Calculated properties

[PBE] monoclinic PtPd₂TiSi₄ (Pm, no. 6): average nearest-neighbor distance at the 10-coordinate Ti site = 2.743 Å
[r²SCAN] W2TiSi3 (Cm): average nearest-neighbor distance at the 10-coordinate Ti site = 2.736 Å